First-principles data

Compound, System, Method, Remark, Result
"thermal ALD of TaN on N-terminated ε-TaN(10-11) from TaF5, then NH3, then H2", "doses: 10 Pa for 2 s then 100 Pa for 10 s then 100 Pa for 10 s, with 5 s purges", a mean-field microkinetic model on optB88-vdW//rev-vdW-DF2 (worse than guessing on published processes), "this model missed its lab check; the model lacks some of a nitride's states, so a lack of growth may be false; self-limited growth; the amount may depend on the film's assumed reach", "net GPC (N, 400 °C) 0.57 atoms/nm²; net GPC (Ta, 400 °C) 0.47 atoms/nm²"
"thermal ALD of TiN on N/Ti-terminated TiN(100) from TiBr4, then (CH3)2NNH2", "doses: 10 Pa for 2 s then 100 Pa for 10 s, with 5 s purges", a mean-field microkinetic model on r2SCAN+rVV10//rev-vdW-DF2 (worse than guessing on published processes), "this model missed its lab check; the model lacks some of a nitride's states, so a lack of growth may be false; no growth of TiN; that may be false, as this functional puts deposition too far uphill", "net GPC (N, 100 °C) 0.00 atoms/nm²; net GPC (Ti, 100 °C) 0.00 atoms/nm²; net GPC (N, 200 °C) 0.00 atoms/nm²; net GPC (Ti, 200 °C) 0.00 atoms/nm²; net GPC (N, 300 °C) 0.00 atoms/nm²; net GPC (Ti, 300 °C) 0.00 atoms/nm²"